Simulation summary

MoN in Pnma, Br interstitial defect, kick-out configuration with Br on the N site, in equilibrium with 1 bar Br2, provided no compound precipitates / PBEsol on rescaled r²SCAN geometries (remark: not checked against measurements; the defect's cell may have distorted, which slightly raises its energy; the small cell strains the interstitial, raising its energy) / log10 of the bromine solubility (atoms per host atom) at 100 °C -112.9 / log10 of the bromine solubility (atoms per host atom) at 400 °C -64.9 / log10 of the bromine solubility (atoms per host atom) at 800 °C -42.6
Pt in Fm-3m, Br trapped at a vacancy, vacancies in thermal equilibrium, Br2 partial pressure of 1 bar, neglecting compound formation / PBEsol on rescaled r²SCAN geometries (remark: not checked against measurements; run without spin, though r2SCAN would give the crystal moments) / log10 of the bromine solubility (atoms per host atom) at 100 °C -38.0 / log10 of the bromine solubility (atoms per host atom) at 400 °C -22.5 / log10 of the bromine solubility (atoms per host atom) at 800 °C -15.3